formula, space group, theory, remark, energy of mixing from Co3Ni3P4 and Co3Fe3P4 in the Pmm2 structure [meV/atom]
Co3FeNi2P4, Pm, LDA, doubtful: it includes the strain energy of another functional's geometry, -35.06